Calculated properties

Calculations on RbBaInP2 (P-4m2) with DFT (PBE) yield an enthalpy of formation of -0.42 eV atom⁻¹.
With DFT (PBEsol), we obtain for divanadium pentasulfide (V2S5) (I4/mmm) an enthalpy of formation of -0.35 eV atom⁻¹.